r²SCAN-L gives MgGa6Al in #123 (remark: doubtful: it includes the strain energy of another functional's geometry) an enthalpy of formation of 0.07 eV per atom.

PBEsol predicts that Rb2AuBr4 in P4/mmm has an enthalpy of formation of -1.20 eV per atom.

r2SCAN predicts that TiNb2Mo6 in #162 has an enthalpy of formation of -0.10 eV per atom.

HSE06 gives Hf3ZrIn3 in #176 (remark: doubtful: it includes the strain energy of another functional's geometry) an enthalpy of formation of -0.19 eV per atom.

PET-OMat-S (machine-learned potential) gives Mg3N2 in Ia-3 an enthalpy of formation of -0.80 eV per atom. When Mg3N2 (Ia-3) is measured, the formation enthalpy is -461.2 kJ/mol (298 K).

SOGGA predicts that CoNi2Zn in #139 (remark: doubtful: it includes the strain energy of another functional's geometry) has an enthalpy of formation of -0.05 eV per atom.

PBEsol gives VIn2Ga2 in #69 an enthalpy of formation of 0.02 eV per atom.

HSE06 predicts that Y3Fe2B2N3 in #139 (remark: doubtful: it includes the strain energy of another functional's geometry) has an enthalpy of formation of -1.11 eV per atom.

SOGGA predicts that Zr4IrPt3Ga2Al2 in Imm2 (remark: doubtful: it includes the strain energy of another functional's geometry) has an enthalpy of formation of -0.90 eV per atom.

HSE06 predicts that CoNi3Cu2 in #31 (remark: doubtful: it includes the strain energy of another functional's geometry) has an enthalpy of formation of 0.01 eV per atom.

MACE-MPA-0 (machine-learned potential) gives PdZrMoSe6 in Cm (remark: doubtful: it includes the strain energy of another functional's geometry) an enthalpy of formation of -0.62 eV per atom.

rVV10 gives a 2D slab of ZrSn4S10 in #12 (1-layer-thick film) an enthalpy of formation of -0.62 eV per atom.

PET-OMAD-S (machine-learned potential) gives La4PdZn in P4/mcc an enthalpy of formation of -0.37 eV per atom.

BLYP predicts that Cd2SeTe in Pmc21 (remark: doubtful: it includes the strain energy of another functional's geometry) has an enthalpy of formation of -0.57 eV per atom.

PBEsol gives La3Cu in #62 an enthalpy of formation of -0.04 eV per atom.

r²SCAN+rVV10 gives RbCoBiCl6 in #149 (remark: doubtful: it includes the strain energy of another functional's geometry) an enthalpy of formation of -1.41 eV per atom.

r2SCAN gives Ti2FePt in #123 an enthalpy of formation of -0.54 eV per atom.

HSE06 gives Mg5Au3 in #140 (remark: doubtful: it includes the strain energy of another functional's geometry) an enthalpy of formation of -0.52 eV per atom.

PBEsol gives Al3Ga3N2P3As in #8 an enthalpy of formation of -0.46 eV per atom.

HSE06 predicts that VRh2Ga in #139 (remark: doubtful: it includes the strain energy of another functional's geometry) has an enthalpy of formation of -0.83 eV per atom.

vdW-DF-cx gives MgPdGa in P-62m (remark: doubtful: it includes the strain energy of another functional's geometry) an enthalpy of formation of -0.56 eV per atom.

LAK predicts that Zr4GaB in P4/mcc (remark: doubtful: it includes the strain energy of another functional's geometry) has an enthalpy of formation of -0.38 eV per atom.

r²SCAN+rVV10 gives PbBi2Te2Se2 in #10 an enthalpy of formation of -0.39 eV per atom.

r2SCAN predicts that Cu4ZrS4 in #121 has an enthalpy of formation of -0.72 eV per atom.